{"formula": "Hf2WAl2Ga", "sg": "C2/m", "xc": "MACE-MPA-0 (machine-learned potential)", "bulk modulus B [GPa]": 156}
{"formula": "EuFCl", "sg": "P4/nmm", "case": "(100) face, 4.0 Å thick film", "xc": "PET-OMat-S (machine-learned potential)", "γ_surf [J m-2]": 0.22}
{"formula": "Pd3Se", "sg": "Cmcm", "case": "(100) face, 7.7 Å thick film", "xc": "TM", "WF [eV]": 4.25}
{"formula": "Cs2GeF2Br2Cl2", "sg": "Fmmm", "xc": "GGA-PBEsol", "calculated electronic band gap [eV]": 2.34}
{"formula": "BaVS2O8", "sg": "R-3", "xc": "PBEsol+DMFT", "largest long-lived d-shell local moment in the paramagnetic state [μB]": 2.960, "max. instantaneous d moment [μB]": 3.012}
{"formula": "Sr2CdPAs", "sg": "Cmc21", "xc": "SevenNet-0 (machine-learned potential)", "atomic volume [A^3/atom]": 28.8}
{"formula": "MgFeSn2O6", "sg": "R3", "case": "Sn_Fe^0 center, 40 atoms per supercell", "xc": "r²SCAN", "mean outward displacement of first-shell atoms from the defect site [angstrom]": 0.140, "largest displacement of a host atom [angstrom]": 0.291}
{"formula": "Ti2AlC", "sg": "R3m", "case": "(11-20) face, 6.1 Å thick film", "xc": "r²SCAN+D3(BJ)-ATM", "γ_surf [J m-2]": 2.72}
{"formula": "MnFeGe", "sg": "Pmmn", "case": "(010) face, 7.5 Å thick film", "xc": "LDA", "remark": "doubtful: it includes the strain energy of another functional's geometry", "γ_surf [J m-2]": 2.54}
{"formula": "Mg2Ga", "sg": "P63/mmc", "case": "(0001) face, 7.2 Å thick film", "xc": "vdW-DF2", "γ_surf [J m-2]": 0.46}
{"formula": "Na2RaSnSe4", "sg": "I-42m", "xc": "HSE06", "calculated electronic band gap [eV]": 2.79}
{"formula": "SrCaAuN", "sg": "Cmcm", "xc": "PBEsol+D3(BJ)", "atomic volume [A^3/atom]": 20.1}
{"formula": "CuC4N2H4Cl2", "sg": "C2/m", "case": "ultrathin sheet, 1-layer", "xc": "HISS", "conduction band minimum below the vacuum level [eV]": 3.82}
{"formula": "PbSnSSe", "sg": "Cm", "case": "V_Se^0 center (site 2 of 2), 36 atoms per supercell", "xc": "HSE06", "calculated largest E_g near the Fermi energy [eV]": 0.407, "calculated HOMO-LUMO gap [eV]": 0.407}
{"formula": "BeSnPAs", "sg": "I212121", "case": "Ga_Sn center, on 1 of 8 sublattice sites", "xc": "r²SCAN+D3(BJ)-ATM", "remark": "doubtful", "substitutional energy [eV]": -0.02}
{"formula": "SrInN", "sg": "P4/nmm", "case": "(100) face, 3.8 Å thick film", "xc": "HSE06", "remark": "doubtful: this k-mesh is coarse for a metal", "conduction band minimum below the vacuum level [eV]": 1.80}
{"formula": "Sc8C3Se4O", "sg": "R-3m", "case": "V_Sc^0 center (next to 3 C), 32-atom host supercell, chemical potentials taken from the elemental phases", "xc": "r²SCAN", "E_f [eV]": 4.94}
{"formula": "Co8Ni", "sg": "I4/mmm", "case": "C_i^0 center, supercell of 27 atoms, under nickel-rich conditions", "xc": "LDA", "remark": "doubtful: it includes the strain energy of another functional's geometry", "E_f [eV]": -0.18}
{"formula": "La2Rh4AuAs3", "sg": "P-4m2", "xc": "r²SCAN", "DOS within ~0.4 eV of E_F [states/eV per atom]": 0.550}
{"formula": "Y2OBr2", "sg": "C2/m", "case": "ultrathin sheet, layer count 2", "xc": "r²SCAN", "VBM depth below vacuum [eV]": 4.33}
{"formula": "Y3Sc2", "sg": "R-3m", "case": "(11-20) surface, 6.8 Å film", "xc": "r²SCAN+SOC", "WF [eV]": 3.09}
{"formula": "Ba3Zn2Sn2", "sg": "C2/m", "case": "V_Zn^0 center, 28-atom host supercell, chemical potentials taken from the elemental phases", "xc": "PET-OMAD-S (machine-learned potential)", "E_f [eV]": 0.55}
{"formula": "Cs2Y2S3Te", "sg": "P3m1", "case": "Cs_i^0 center, 32-atom host supercell, chemical potentials taken from the elemental phases", "xc": "r²SCAN+D3(BJ)-ATM", "E_f [eV]": 3.09}
{"formula": "Cu4In4Se5S3", "sg": "Imm2", "xc": "optPBE-vdW", "R(589 nm) [%]": 27.29, "real refractive index (589 nm)": 2.825, "extinction coefficient at 589 nm": 0.954, "real refractive index (193 nm)": 1.993, "extinction coefficient at 193 nm": 1.797}